In₃PtRhTi₃ in P6̄, No. 174 was studied in DFT-r2SCAN, where its states at the Fermi level per eV per atom of its element (Ti 3d) equals 0.81, its states at the Fermi level per eV per atom of its element (Rh 4d) equals 0.28, its states at the Fermi level per eV per atom of its element (Pt 5d) equals 0.28, its states at the Fermi level per eV per atom of its element (In 5s) equals 0.025 and its states at the Fermi level per eV per atom of its element (In 5p) equals 0.14.
SrCaIrZn in R3m was studied in r2SCAN+rVV10, where its states at the Fermi level per eV per atom of its element (Sr 4d) equals 0.70, its states at the Fermi level per eV per atom of its element (Ca 3d) equals 0.48, its states at the Fermi level per eV per atom of its element (Ir 5d) equals 0.64 and its states at the Fermi level per eV per atom of its element (Zn 3d) equals 0.025.
Within DFT-r2SCAN, Mg₃NiRh₂Zn₃ in P6̄2m, No. 189 is found to have a states at the Fermi level per eV per atom of its element (Ni 3d) of 0.54, a states at the Fermi level per eV per atom of its element (Rh 4d) of 0.34 and a states at the Fermi level per eV per atom of its element (Zn 3d) of 0.008.
Within DFT-r2SCAN, InOSc₃ in Cmcm, No. 63 is found to have a states at the Fermi level per eV per atom of its element (Sc 3d) of 0.53, a states at the Fermi level per eV per atom of its element (In 5s) of 0.005, a states at the Fermi level per eV per atom of its element (In 5p) of 0.21 and a states at the Fermi level per eV per atom of its element (O 2p) of 0.025.